{"formula": "Cd₂Zn₂SeTe₃", "sg": "P3m1", "case": "antimony atom occupying a tellurium lattice site (Sb_Te) (site 2 of 3), 1 in 12", "xc": "DFT-r2SCAN", "substitution energy [eV]": 1.54}